{"compound": "TlCuHfS3", "space_group": "Cmcm", "system": "N substituting for S (3-fold site), 1 in 18", "method": "DFT-LDA", "remark": "doubtful: it includes the strain energy of another functional's geometry", "substitution energy [eV]": 1.40}
{"compound": "ordered TaWS3.5Te0.5", "space_group": "P1, No. 1", "system": "Nb_Ta center (4-fold site), 1 in 4", "method": "SevenNet-0 (machine-learned potential)", "remark": "doubtful: it includes the strain energy of another functional's geometry", "substitution energy [eV]": -0.03}
{"compound": "SrRh6Ge3Si", "space_group": "P-6m2", "system": "Sb substituting for Si, 1 in 6", "method": "r2SCAN+D3(BJ)-ATM", "substitution energy [eV]": 1.54}
{"compound": "ordered Mg0.2Cd0.8Te", "space_group": "R3m, No. 160", "system": "S_Te center (site 5 of 5), 1 in 20", "method": "r2SCAN meta-GGA", "substitution energy [eV]": -0.43}